Compound  Symmetry  System  Theory  Work function φ [eV]
Y5InTe4 (yttrium indium telluride)  I4/m, tetragonal  (001) facet  r2SCAN+rVV10  3.26
V-Mo-Mn compound V4MoMn  P4/mmm, tetragonal  (101) facet  r²SCAN  3.63
HfNbC2 (hafnium niobium carbide)  P4/mmm, tetragonal  (110) facet  r²SCAN  3.53
LiB  P63/mmc  (21-30) surface  r²SCAN  2.83